Simulation summary

r²SCAN predicts that an Ag_Zn-Al_Zn pair in ZnO (charge 0, atom: Al with 4 O at 1.74 to 1.80 Å, part of the defect) has a QTAIM atomic charge of Al in the ground state of 2.47 e.